Sr2RhAg in P4/mmm was studied in HSE06, where its volume equals 26.8 Å³/atom. Ti₆In₂O in P4/mmm was studied in PBEsol, where its volume equals 15.6 Å³/atom.